Calculated properties

When Sr$_{2}$CuO$_{2}$Br$_{2}$ (I4/mmm) is calculated with r2SCAN, the spin magnetic moment of Cu is 0.50 μB.

We ran r²SCANh on Cu$_{3}$CdTi$_{4}$O$_{12}$ (Im-3) and found that its spin magnetic moment of Cu is 0.70 μB.